At the HSE level, a Ge dangling bond (backed by two Si and one Ge) with added NH2 near the interface of SiO2 on relaxed Si0.5Ge0.5(001) (in the Si0.5Ge0.5, 0.9 Å away from interface 1) (remark: one site in one model; one charge is only metastable; a lower structure may be missing; the passivant also bonds to other atoms; its rebonding leaves an atom further out short of a bond; this method missed its lab check) shows a +2/+1 CTL relative to the Si0.5Ge0.5 VBM of -0.24 eV and a +1/0 CTL relative to the Si0.5Ge0.5 VBM of -0.09 eV.